Computed values

aqueous [Cu(C2H4NO2)(H2O)] complex, distorted T-shaped, singlet, ligand bound by 1 amine N and 1 carboxyl O; ligand, in any protonation state: glycinate | B3LYP-D4/C-PCM with no outer waters | Cu–N(amine) bond length: 1.974 Å | copper–carboxyl oxygen bond length: 2.246 Å | Cu–OH2 bond length: 1.963 Å